Within HSE12, a Cu-on-Ni substitution (Cu_Ni) in L21 AlNi2Sc (1 in 16) is found to have a DOS near E_F (about ±0.4 eV) of 0.374 states/eV per atom. Within PBEsol, a neutral vacancy on the Y sublattice (V_Y) (next to 2 Ca and 10 Y) in Y8Ca [I4/mmm] (27-atom cell) is found to have a DOS near E_F (about ±0.4 eV) of 1.573 states/eV per atom. Li substituting for Fe in Co2FeAl [Fm-3m] (1 in 8) was studied in r2SCAN, where its DOS near E_F (about ±0.4 eV) equals 0.582 states/eV per atom, its near-E_F spin polarization equals -30.04 %, its total magnetization of the cell equals 34.96 μB and its maximum spin magnetic moment on a single atom equals 2.939 μB. Rh5CoMo2 [Amm2] was studied in HSE06, where its DOS near E_F (about ±0.4 eV) equals 0.481 states/eV per atom and its near-E_F spin polarization equals 6.63 %. A Bi-on-Te substitution (Bi_Te) (site 3 of 4) in Mo3TaS4Te4 [Pm] (1 in 8) was studied in HSE06, where its DOS near E_F (about ±0.4 eV) equals 0.192 states/eV per atom. Within r2SCAN, AgCu3Zn4 [R-3m] is found to have a DOS near E_F (about ±0.4 eV) of 0.258 states/eV per atom and a ΔE_mix vs. Fd-3m ZnAg and Fd-3m ZnCu of 29.26 meV atom⁻¹. Within r2SCAN, Nb3Te [Pm-3n] is found to have a DOS near E_F (about ±0.4 eV) of 0.512 states/eV per atom. A neutral Sn interstitial in SnGe13 [P1] (28-atom cell) was studied in r2SCAN+rVV10 (remark: doubtful: a label or description may not fit the structure that was computed), where its DOS near E_F (about ±0.4 eV) equals 0.140 states/eV per atom. Within WC, Pt2Hf2Sc [P4/mbm] is found to have a DOS near E_F (about ±0.4 eV) of 0.941 states/eV per atom. Within LDA, Zn substituting for Ga in La2Ga2Sn [P4/mbm] (1 in 12) is found to have a DOS near E_F (about ±0.4 eV) of 0.626 states/eV per atom. A neutral Nb-on-Ta antisite in TaNb3C2 [Pmn21] (24-atom cell) was studied in mBEEF, where its DOS near E_F (about ±0.4 eV) equals 0.367 states/eV per atom. Within rev-vdW-DF2, Sn3RuLa [I4mm] is found to have a DOS near E_F (about ±0.4 eV) of 0.425 states/eV per atom. The neutral He interstitial (He_i) in CoFe15 [Pm-3m] (32-atom cell) was studied in PBEsol, where its DOS near E_F (about ±0.4 eV) equals 0.886 states/eV per atom, its near-E_F spin polarization equals 24.84 %, its total magnetization of the cell equals 69.75 μB and its maximum spin magnetic moment on a single atom equals 2.357 μB. The neutral H interstitial (H_i) in MgCa3Ba4 [P4/mmm] (32-atom cell) was studied in HISS, where its DOS near E_F (about ±0.4 eV) equals 1.067 states/eV per atom. Within HSE06, a neutral N-on-S antisite (N_S) in SnSc4N2S [P-6m2] (32-atom cell) is found to have a DOS near E_F (about ±0.4 eV) of 0.273 states/eV per atom. An Au-on-Rh substitution (Au_Rh) in RhMnNb6 [Pm-3] (1 in 4) was studied in r2SCAN+SOC, where its DOS near E_F (about ±0.4 eV) equals 0.849 states/eV per atom.